Computed values

Compound  Case  Functional  Cd-Te Wiberg bond order (bond to the leaving group)  q$_{IAO}$(central Cd) [e]  IAO charge on the leaving Te [e]
the sixth intermediate in the aqueous oxidation of the Cd-Te bond of Cd(OH)(H2O)2-TeH (a cluster model of CdTe) by H2O2  3 further explicit waters, etchant at 1 mol/L, multistep oxidation; at this point: with the bond whole and a new group other than water on the metal after the oxidant has split  ωB97M-V/SMD//B3LYP-D4  0.32  1.46  0.63